First-principles data

r2SCAN run on LaMgGeSi (space group I41/amd) finished: shear modulus G = 55 GPa, Young's modulus = 132 GPa